Sr2ZnO3 (space group No. 62), -1% equibiaxial strain in (100) by MACE-MPA-0 (machine-learned potential) → strain energy 1.331 meV/atom, mean in-plane stress (negative in compression) -1.442 GPa
Ga3PAs2 (space group No. 119), (001) biaxial strain, ε∥ = +2.4%, ε⊥ = 0 by WC → strain energy 12.95 meV/atom, mean in-plane stress (negative in compression) 3.698 GPa